## gas-phase reaction SeH(NHtBu) → Se + tBuNH2
transition-state theory on ωB97M(2)//PBE0-D3(BJ) results
remark: not checked against measurements; the products need a change of spin
base-10 logarithm of the high-pressure limiting rate constant (in s⁻¹) at 200 °C: -2.8
base-10 logarithm of the high-pressure limiting rate constant (in s⁻¹) at 300 °C: 0.0
base-10 logarithm of the high-pressure limiting rate constant (in s⁻¹) at 400 °C: 2.0

## the gas-phase reaction Ti(NMe2)3(NiPr2) → Ti(NHiPr)(NMe2)3 + propene
transition-state theory on ωB97M(2)//PBE0-D3(BJ) results
remark: not checked against measurements
base-10 logarithm of the high-pressure limiting rate constant (in s⁻¹) at 200 °C: -18.5
base-10 logarithm of the high-pressure limiting rate constant (in s⁻¹) at 300 °C: -12.9
base-10 logarithm of the high-pressure limiting rate constant (in s⁻¹) at 400 °C: -9.0

## gas-phase reaction Si(iPr)4 → SiH(iPr)3 + propene
transition-state theory on CCSD(T)//PBE0-D3(BJ) results
remark: not checked against measurements
base-10 logarithm of the high-pressure limiting rate constant (in s⁻¹) at 200 °C: -27.1
base-10 logarithm of the high-pressure limiting rate constant (in s⁻¹) at 300 °C: -20.0
base-10 logarithm of the high-pressure limiting rate constant (in s⁻¹) at 400 °C: -14.9

## gas-phase reaction AlH3(NEtMe2) → AlH(NEtMe2) + H2
transition-state theory on PBE0-D3(BJ) results
remark: not checked against measurements
base-10 logarithm of the high-pressure limiting rate constant (in s⁻¹) at 200 °C: -15.0
base-10 logarithm of the high-pressure limiting rate constant (in s⁻¹) at 300 °C: -10.0
base-10 logarithm of the high-pressure limiting rate constant (in s⁻¹) at 400 °C: -6.5